Task: estimate the HISS + transition-state theory with a kT/h prefactor result for an O vacancy near the interface of SiO2 on Si(001) (model 2) (0.3 Å into the amorphous SiO2 from interface 1, total charge +1, reaction: among the atoms of Si-H-Si, a step that breaks Si-H and forms Si-Si and O-H) (remark: one path at one site in one model; a more direct path may be much lower; not checked against measurements).
Answer: log10 of the ZPE-corrected forward rate constant in s⁻¹ at 125 °C -21.3, log10 of the ZPE-corrected forward rate constant in s⁻¹ at 400 °C -7.1, decadic logarithm of the ZPVE-corrected rate constant of the reverse reaction in s⁻¹ at 125 °C -7.2 and decadic logarithm of the ZPVE-corrected rate constant of the reverse reaction in s⁻¹ at 400 °C 1.2

Q: What does r2SCAN + transition-state theory with a kT/h prefactor give for a regular Si-O bond near the interface of amorphous SiO2 on amorphous InGaZnO4 (model 2) (2.1 Å into the amorphous SiO2 from interface 1, total charge 0, reaction: Si-O + HF → Si-F + H-O) (remark: one path at one site in one model; may include a change elsewhere in the stack; not checked against measurements)?
A: The log10 of the ZPE-corrected forward rate constant in s⁻¹ at 125 °C is -11.0, the log10 of the ZPE-corrected forward rate constant in s⁻¹ at 400 °C is -1.0, the decadic logarithm of the ZPVE-corrected rate constant of the reverse reaction in s⁻¹ at 125 °C is 3.6 and the decadic logarithm of the ZPVE-corrected rate constant of the reverse reaction in s⁻¹ at 400 °C is 7.6.

Q: What does HISS + transition-state theory with a kT/h prefactor give for a Ge2Si≡Si• center near the interface of HfO₂/SiO₂ with Si₀.₇₅Ge₀.₂₅(001) coherently strained to Si (0.6 Å into the Si0.75Ge0.25 from interface 4, the lower (001) face of Si0.75Ge0.25 against SiO2, total charge 0, reaction: Si• + NH3 → Si-NH2 + H) (remark: one path at one site in one model; the bonds that change differ from those named; the released atom ends up bonded, not free; not checked against measurements)?
A: The log10 of the ZPE-corrected forward rate constant in s⁻¹ at 125 °C is -2.7, the log10 of the ZPE-corrected forward rate constant in s⁻¹ at 400 °C is 3.9, the decadic logarithm of the ZPVE-corrected rate constant of the reverse reaction in s⁻¹ at 125 °C is 6.5 and the decadic logarithm of the ZPVE-corrected rate constant of the reverse reaction in s⁻¹ at 400 °C is 9.3.

Task: estimate the LC-ωPBE + transition-state theory with a kT/h prefactor result for a Si dangling bond (backed by three Si, a centre of the Pb family) near the interface of HfO₂/SiO₂ bilayer on Si(110) (0.9 Å into the Si from interface 1, the upper (110) face of Si against SiO2, total charge 0, reaction: Si• + H2 → Si-H + H) (remark: one path at one site in one model; the released atom ends up bonded, not free; the same calculation in HSE06 missed its lab check).
Answer: log10 of the ZPE-corrected forward rate constant in s⁻¹ at 125 °C -1.6, log10 of the ZPE-corrected forward rate constant in s⁻¹ at 400 °C 4.5, decadic logarithm of the ZPVE-corrected rate constant of the reverse reaction in s⁻¹ at 125 °C 4.3 and decadic logarithm of the ZPVE-corrected rate constant of the reverse reaction in s⁻¹ at 400 °C 8.1

Task: estimate the r2SCAN+rVV10 + transition-state theory with a kT/h prefactor result for a Si dangling bond (backed by two C and one N) near the interface of nitrided SiO2 on 4H-SiC(11-20) (0.6 Å into the 4H-SiC from interface 1, total charge 0, reaction: Si• + HF → Si-F + H) (remark: one path at one site in one model; not checked against measurements).
Answer: log10 of the ZPE-corrected forward rate constant in s⁻¹ at 125 °C 6.0 and log10 of the ZPE-corrected forward rate constant in s⁻¹ at 400 °C 9.0

Q: What does r2SCAN + transition-state theory with a kT/h prefactor give for a regular Ge-Ge bond near the nitrided GeO₂/Ge(001) interface (1.1 Å into the Ge from interface 2, total charge 0, reaction: among the atoms of Ge-Ge + HF, a step that breaks Ge-Ge and F-H and forms Ge-H, Ge-H and Ge-F) (remark: one path at one site in one model; a more direct path may be much lower; not checked against measurements)?
A: The log10 of the ZPE-corrected forward rate constant in s⁻¹ at 125 °C is -7.0, the log10 of the ZPE-corrected forward rate constant in s⁻¹ at 400 °C is 1.4, the decadic logarithm of the ZPVE-corrected rate constant of the reverse reaction in s⁻¹ at 125 °C is -1.0 and the decadic logarithm of the ZPVE-corrected rate constant of the reverse reaction in s⁻¹ at 400 °C is 4.9.

Task: estimate the r2SCAN+rVV10 + transition-state theory with a kT/h prefactor result for V_O near the a-Al₂O₃/bixbyite-In₂O₃(001) interface (0.0 Å into the amorphous Al2O3 from interface 2, total charge 0, reaction: the O vacancy + H2 → 2 H on its cations) (remark: one path at one site in one model; not checked against measurements).
Answer: log10 of the ZPE-corrected forward rate constant in s⁻¹ at 125 °C 10.8, log10 of the ZPE-corrected forward rate constant in s⁻¹ at 400 °C 11.9, decadic logarithm of the ZPVE-corrected rate constant of the reverse reaction in s⁻¹ at 125 °C 5.4 and decadic logarithm of the ZPVE-corrected rate constant of the reverse reaction in s⁻¹ at 400 °C 8.7

Q: What does HSE06 + transition-state theory with a kT/h prefactor give for oxygen vacancy near the a-Al₂O₃/a-InGa₃Zn₂O₈ interface (2.6 Å into the amorphous InGa3Zn2O8 from interface 1, total charge +2, reaction: H in the O vacancy + H on a nearby anion → the vacancy + H2) (remark: one path at one site in one model; may include a change elsewhere in the stack; not checked against measurements)?
A: The log10 of the ZPE-corrected forward rate constant in s⁻¹ at 125 °C is 3.9 and the log10 of the ZPE-corrected forward rate constant in s⁻¹ at 400 °C is 7.8.

Task: estimate the HSE06 + transition-state theory with a kT/h prefactor result for an O vacancy near the interface of amorphous HfO2 on amorphous In3GaZn2O8 (2.8 Å into the amorphous In3GaZn2O8 from interface 2, total charge 0, reaction: the O vacancy + H2 → 2 H on its cations) (remark: one path at one site in one model; not checked against measurements).
Answer: log10 of the ZPE-corrected forward rate constant in s⁻¹ at 125 °C 5.9, log10 of the ZPE-corrected forward rate constant in s⁻¹ at 400 °C 9.0, decadic logarithm of the ZPVE-corrected rate constant of the reverse reaction in s⁻¹ at 125 °C -0.7 and decadic logarithm of the ZPVE-corrected rate constant of the reverse reaction in s⁻¹ at 400 °C 5.1

Q: What does RPBE + transition-state theory with a kT/h prefactor give for a Si dangling bond (backed by two Si and one Ge, a centre of the Pb family) near the interface of SiO₂ on Si₀.₇₅Ge₀.₂₅(001) strained to the silicon lattice (0.9 Å into the Si0.75Ge0.25 from interface 1, total charge 0, reaction: Si-H → bare Si + H in a nearby bond) (remark: one path at one site in one model; more than one step, with one saddle converged; the same calculation in HSE06 missed its lab check)?
A: The log10 of the ZPE-corrected forward rate constant in s⁻¹ at 125 °C is -15.7 and the log10 of the ZPE-corrected forward rate constant in s⁻¹ at 400 °C is -3.8.

Task: estimate the r2SCAN + transition-state theory with a kT/h prefactor result for an O vacancy near the interface of Al₂O₃ on cation-terminated In₀.₅Ga₀.₅As(001) (1.0 Å into the amorphous Al2O3 from interface 1, the upper cation-terminated (001) face of In0.5Ga0.5As against Al2O3, total charge +1, reaction: H in the O vacancy → the vacancy + H on a nearby anion) (remark: one path at one site in one model; not checked against measurements).
Answer: log10 of the ZPE-corrected forward rate constant in s⁻¹ at 125 °C -17.5, log10 of the ZPE-corrected forward rate constant in s⁻¹ at 400 °C -4.9, decadic logarithm of the ZPVE-corrected rate constant of the reverse reaction in s⁻¹ at 125 °C 4.4 and decadic logarithm of the ZPVE-corrected rate constant of the reverse reaction in s⁻¹ at 400 °C 8.1

Q: What does r2SCAN + transition-state theory with a kT/h prefactor give for a Si dangling bond (backed by three Si, a model of the Pb1 centre) near the interface of Si4O5N2 on Si(001) (1.0 Å into the Si from interface 2, total charge 0, reaction: Si-H → bare Si + H in a nearby bond) (remark: one path at one site in one model; the same calculation in HSE06 missed its lab check)?
A: The log10 of the ZPE-corrected forward rate constant in s⁻¹ at 125 °C is -16.9 and the log10 of the ZPE-corrected forward rate constant in s⁻¹ at 400 °C is -4.5.

Q: What does r2SCAN + transition-state theory with a kT/h prefactor give for a Si dangling bond (backed by two N and one O) near the interface of Si2N2O on Si(001) (3.4 Å into the amorphous Si2N2O from interface 2, total charge 0, reaction: Si-H + HF → Si-F + H2) (remark: one path at one site in one model; the reactants have a lower arrangement; not checked against measurements)?
A: The log10 of the ZPE-corrected forward rate constant in s⁻¹ at 125 °C is -3.4 and the log10 of the ZPE-corrected forward rate constant in s⁻¹ at 400 °C is 3.5.

Task: estimate the HISS + transition-state theory with a kT/h prefactor result for an O vacancy near the interface of amorphous ZrO2 on amorphous SiO2 (5.4 Å into the amorphous SiO2 from interface 1, total charge 0, reaction: Si-Si + H2 → Si-H + H-Si) (remark: one path at one site in one model; may include a change elsewhere in the stack; not checked against measurements).
Answer: log10 of the ZPE-corrected forward rate constant in s⁻¹ at 125 °C -20.2, log10 of the ZPE-corrected forward rate constant in s⁻¹ at 400 °C -6.4, decadic logarithm of the ZPVE-corrected rate constant of the reverse reaction in s⁻¹ at 125 °C -19.9 and decadic logarithm of the ZPVE-corrected rate constant of the reverse reaction in s⁻¹ at 400 °C -6.2

Task: estimate the RPBE + transition-state theory with a kT/h prefactor result for near-interface regular Hf–O bond, a-HfO₂ on a-InGa₃Zn₂O₈ (1.7 Å into the amorphous HfO2 from interface 1, total charge 0, reaction: Hf-O + H2 → Hf-H + H-O) (remark: one path at one site in one model; not checked against measurements).
Answer: log10 of the ZPE-corrected forward rate constant in s⁻¹ at 125 °C -3.1, log10 of the ZPE-corrected forward rate constant in s⁻¹ at 400 °C 3.7, decadic logarithm of the ZPVE-corrected rate constant of the reverse reaction in s⁻¹ at 125 °C 6.1 and decadic logarithm of the ZPVE-corrected rate constant of the reverse reaction in s⁻¹ at 400 °C 9.1

Task: estimate the HISS + transition-state theory with a kT/h prefactor result for a near-interface Ge dangling-bond defect backed by one Ge and two Si at SiO₂ on relaxed Si₀.₅Ge₀.₅(001) (0.9 Å into the Si0.5Ge0.5 from interface 1, total charge 0, reaction: Ge• + HF → Ge-F + H) (remark: one path at one site in one model; the released atom ends up bonded, not free; not checked against measurements).
Answer: log10 of the ZPE-corrected forward rate constant in s⁻¹ at 125 °C -3.8 and log10 of the ZPE-corrected forward rate constant in s⁻¹ at 400 °C 3.3

Task: estimate the HISS + transition-state theory with a kT/h prefactor result for a near-interface N dangling bond back-bonded to three Ga for Si₃N₄ on polar GaN faces (0.8 Å into the GaN from interface 2, the N face, (000-1), of GaN against Si3N4, total charge 0, reaction: N• + H2 → N-H + H) (remark: one path at one site in one model; the released atom ends up bonded, not free; the reactants have a lower arrangement; not checked against measurements).
Answer: log10 of the ZPE-corrected forward rate constant in s⁻¹ at 125 °C 11.0 and log10 of the ZPE-corrected forward rate constant in s⁻¹ at 400 °C 12.0

Q: What does HSE06 + transition-state theory with a kT/h prefactor give for near-interface regular Hf–O bond, a-HfO₂ on a-In₂O₃ (1.5 Å into the amorphous HfO2 from interface 2, total charge 0, reaction: among the atoms of Hf-O + H2, a step that breaks In-O, In-O, In-O, In-O, In-O, O-Hf and H-H and forms In-O, In-O, In-O, In-O, In-O, In-O, In-O, O-H and O-H) (remark: one path at one site in one model; a more direct path may be much lower; an end point may not be fully relaxed; may include a change elsewhere in the stack; more than one step, with one saddle converged; not checked against measurements)?
A: The log10 of the ZPE-corrected forward rate constant in s⁻¹ at 125 °C is 0.1 and the log10 of the ZPE-corrected forward rate constant in s⁻¹ at 400 °C is 5.6.

Task: estimate the r2SCAN + transition-state theory with a kT/h prefactor result for N vacancy close to the GaN(0001)/Al₂O₃ interface (0.9 Å into the GaN from interface 2, the N face, (000-1), of GaN against Al2O3, total charge +2, reaction: H in the N vacancy → the vacancy + H on a nearby anion) (remark: one path at one site in one model; not checked against measurements).
Answer: log10 of the ZPE-corrected forward rate constant in s⁻¹ at 125 °C -12.2 and log10 of the ZPE-corrected forward rate constant in s⁻¹ at 400 °C -1.7

Task: estimate the HSE06 + transition-state theory with a kT/h prefactor result for an O vacancy near the interface of amorphous HfO2 on amorphous InGaZn4O7 (2.0 Å into the amorphous InGaZn4O7 from interface 2, total charge +2, reaction: H in the O vacancy + H on a nearby anion → the vacancy + H2) (remark: one path at one site in one model; the H2 is bound to the site; not checked against measurements).
Answer: log10 of the ZPE-corrected forward rate constant in s⁻¹ at 125 °C -8.1, log10 of the ZPE-corrected forward rate constant in s⁻¹ at 400 °C 0.7, decadic logarithm of the ZPVE-corrected rate constant of the reverse reaction in s⁻¹ at 125 °C 4.4 and decadic logarithm of the ZPVE-corrected rate constant of the reverse reaction in s⁻¹ at 400 °C 8.1

Task: estimate the r2SCAN + transition-state theory with a kT/h prefactor result for N vacancy close to the GaN(0001)/Al₂SiO₅ interface (1.5 Å into the GaN from interface 1, the Ga face, (0001), of GaN against Al2SiO5, total charge +1, reaction: the N vacancy + H2 → 2 H on its cations) (remark: one path at one site in one model; not checked against measurements).
Answer: log10 of the ZPE-corrected forward rate constant in s⁻¹ at 125 °C 10.8, log10 of the ZPE-corrected forward rate constant in s⁻¹ at 400 °C 11.9, decadic logarithm of the ZPVE-corrected rate constant of the reverse reaction in s⁻¹ at 125 °C -6.8 and decadic logarithm of the ZPVE-corrected rate constant of the reverse reaction in s⁻¹ at 400 °C 1.5

Q: What does r2SCAN+rVV10 + transition-state theory with a kT/h prefactor give for a dangling bond of N3≡Si• type near the Si₃N₄ interface with both polar faces of Al₀.₂₅Ga₀.₇₅N (5.1 Å into the amorphous Si3N4 from interface 2, the N face, (000-1), of Al0.25Ga0.75N against Si3N4, total charge 0, reaction: Si• + H2 → Si-H + H) (remark: one path at one site in one model; not checked against measurements)?
A: The log10 of the ZPE-corrected forward rate constant in s⁻¹ at 125 °C is 9.5 and the log10 of the ZPE-corrected forward rate constant in s⁻¹ at 400 °C is 11.1.

Q: What does r2SCAN+rVV10 + transition-state theory with a kT/h prefactor give for oxygen vacancy near the a-Al₂O₃/a-InGaZn₄O₇ interface (6.7 Å into the amorphous InGaZn4O7 from interface 2, total charge 0, reaction: the O vacancy + H2 → 2 H on its cations) (remark: one path at one site in one model; not checked against measurements)?
A: The log10 of the ZPE-corrected forward rate constant in s⁻¹ at 125 °C is 5.1 and the log10 of the ZPE-corrected forward rate constant in s⁻¹ at 400 °C is 8.5.

Q: What does HSE06 + transition-state theory with a kT/h prefactor give for a regular O atom near the interface of amorphous Al2O3 on amorphous InGaZnO4 (3.8 Å into the amorphous InGaZnO4 from interface 1, total charge +1, reaction: O-H → H on another O, sought towards the channel's middle) (remark: one path at one site in one model; the reactants have a lower arrangement; not checked against measurements)?
A: The log10 of the ZPE-corrected forward rate constant in s⁻¹ at 125 °C is 7.6 and the log10 of the ZPE-corrected forward rate constant in s⁻¹ at 400 °C is 10.0.